Calculated properties

Task: estimate the the study of adsorption in the RPA (on RPBE's orbitals and structures) result for Ca2PdAu(110) (P4/mmm, no. 123) (sites: 2).
Answer: RPA energy of H at the top site relative to its most stable non-top site 0.18 eV

Q: What does the study of adsorption in the RPA (on RPBE's orbitals and structures) give for Ni3Ga2GeSi3(0001) (P3m1, no. 156) (sites: 2)?
A: The RPA energy of H at the top site relative to its most stable non-top site is -0.09 eV and the energy of on-top CO relative to the most favourable alternative site in the random-phase approximation is -0.19 eV.

Q: What does the study of adsorption in the RPA (on RPBE's orbitals and structures) give for CsCl-type ruthenium monosilicide(110) (Pm-3m, no. 221) (sites: 2)?
A: The RPA energy of H at the top site relative to its most stable non-top site is -0.16 eV.

Q: What does the study of adsorption in the RPA (on RPBE's orbitals and structures) give for B2 RhGa(110) (Pm-3m, no. 221) (sites: 2)?
A: The RPA energy of H at the top site relative to its most stable non-top site is -0.01 eV.

Task: estimate the the study of adsorption in the RPA (on RPBE's orbitals and structures) result for the (100) surface of Mg2PtAu (P4/mmm) (sites: 2).
Answer: RPA energy of H at the top site relative to its most stable non-top site 0.05 eV and energy of on-top CO relative to the most favourable alternative site in the random-phase approximation -0.25 eV

Q: What does the study of adsorption in the RPA (on RPBE's orbitals and structures) give for Mg3HfPd4Cd2(100) (C2/m, no. 12) (sites: 2)?
A: The RPA energy of H at the top site relative to its most stable non-top site is 0.40 eV.